Simulation summary

According to HISS, a Ge vacancy near the SiO2/Si0.75Ge0.25(110) interface (Si0.75Ge0.25 strained to Si) (interface 1, 2.8 Å into Si0.75Ge0.25, 4×Si coordination) (remark: one site in one model; a metastable level in HSE06; the defect moves or rebonds away from this site; a nearby site is lower; a lower state of another sort isn't counted; the same calculation in HSE06 missed its lab check) has a (+2/+1) charge transition level above the VBM of Si0.75Ge0.25 of 0.03 eV.